Computed values

intermetallic CaPd2Al (P6_3/mmc) by r2SCAN meta-GGA -> real part ε1 of the complex permittivity for 633 nm light -5.9, imaginary permittivity ε″ at 633 nm 4.1
silver fluoride (Ag2F3) (R-3c) by r2SCAN meta-GGA -> real part ε1 of the complex permittivity for 633 nm light 0.49, imaginary permittivity ε″ at 633 nm 1.3
intermetallic Ca2Pt3AgGa4 (P-4m2) by r2SCAN meta-GGA -> real part ε1 of the complex permittivity for 633 nm light -13, imaginary permittivity ε″ at 633 nm 12
intermetallic MnCuAl (P4/nmm) by r2SCAN meta-GGA -> real part ε1 of the complex permittivity for 633 nm light -0.60, imaginary permittivity ε″ at 633 nm 26
intermetallic TaNi2Pt (I-4m2) by r2SCAN meta-GGA -> real part ε1 of the complex permittivity for 633 nm light 20, imaginary permittivity ε″ at 633 nm 25
intermetallic NiPt2Ag (R3m) by r2SCAN meta-GGA -> real part ε1 of the complex permittivity for 633 nm light -10, imaginary permittivity ε″ at 633 nm 16
C18H12AuS12 (P-1) by r²SCAN+rVV10 -> real part ε1 of the complex permittivity for 633 nm light 4.7, imaginary permittivity ε″ at 633 nm 0.27
intermetallic YPd2In2 (P2_1/m) by r2SCAN meta-GGA -> real part ε1 of the complex permittivity for 633 nm light -1.1, imaginary permittivity ε″ at 633 nm 17
intermetallic LaMg6Sn2 (P4/mmm) by r2SCAN meta-GGA -> real part ε1 of the complex permittivity for 633 nm light -14, imaginary permittivity ε″ at 633 nm 25
intermetallic Hf2CoNi (Fm-3m) by r2SCAN meta-GGA -> real part ε1 of the complex permittivity for 633 nm light 1.3, imaginary permittivity ε″ at 633 nm 16
Ta6CN (P-31c) by r2SCAN meta-GGA -> real part ε1 of the complex permittivity for 633 nm light 6.0, imaginary permittivity ε″ at 633 nm 24
lanthanum rhodium arsenide (La3Rh4As4) (Immm) by r2SCAN meta-GGA -> real part ε1 of the complex permittivity for 633 nm light 6.0, imaginary permittivity ε″ at 633 nm 19
intermetallic Y3Au2In3 (P-62m) by r2SCAN meta-GGA -> real part ε1 of the complex permittivity for 633 nm light -8.3, imaginary permittivity ε″ at 633 nm 15
barium zinc silicide (Ba2Zn5Si3) (P4mm) by r2SCAN meta-GGA -> real part ε1 of the complex permittivity for 633 nm light 7.8, imaginary permittivity ε″ at 633 nm 21
intermetallic MgGa3Al (Cmce) by r2SCAN meta-GGA -> real part ε1 of the complex permittivity for 633 nm light -38, imaginary permittivity ε″ at 633 nm 38
W2B (ditungsten boride) (I4/mcm) by r2SCAN meta-GGA -> real part ε1 of the complex permittivity for 633 nm light 4.8, imaginary permittivity ε″ at 633 nm 19